Calculated properties

DFT (PBEsol) run on ordered In0.25Ga0.75As (R3m), point defect Fe_Ga (site 2 of 3), substituted fraction x = 1/12 (remark: doubtful: the moment doesn't fit the electron count, so bands are partly filled on this k-mesh) finished: net spin moment of the cell = 3.683 μB, largest spin moment on one atom = 2.868 μB
MACE-MPA-0 (machine-learned potential) run on GaAgCs2Cl6(11-20) surface (P-3m1), t_film = 7.4 Å finished: surface energy = 0.11 J/m²
DFT (PBE) run on ordered SnGe0.5Si1.5N4 (Pm) finished: mean distance from Sn to its 4 nearest neighbours = 2.034 Å
DFT-LDA run on ordered SnS0.5Se0.5(1 0 0) surface (Pmn2_1), t_film = 6.2 Å finished: ionization potential = 5.38 eV
PET-OMat-S (machine-learned potential) run on Cr2MoSi6 (C222), point defect V_Si^{0} (next to 2 Cr, 3 Mo and 5 Si), relative to the pure elements, supercell of 36 atoms finished: formation energy = 0.83 eV
r2SCAN meta-GGA run on Ti2Zr2C3N (R3m), point defect Nb_Ti (next to 6 C), 25% Nb-doped finished: lattice constant a = 3.206 Å, lattice constant c = 31.20 Å, mean distance from the doped site to its 6 nearest neighbours = 2.254 Å, change in volume per atom = 1.025 %
optB88-vdW run on WNbO4 (Cmmm), (010) surface, 10.6 Å film finished: work function = 4.75 eV
revPBE run on Au3Bi (Pmmn), (100) surface, 11.6 Å film (remark: doubtful: it includes the strain energy of another functional's geometry) finished: surface energy = 0.50 J/m²